When Co substituting for Ni at the Σ3 (112)[1-10] symmetric tilt grain boundary in NiAl with the CsCl structure (substituted for the most compressed Ni atom, one solute atom per 0.80 nm² of grain boundary) is calculated with DFT-r2SCAN (remark: not checked against measurements), the segregation energy relative to a substitutional site in bulk NiAl (negative = favorable segregation) is -0.04 eV.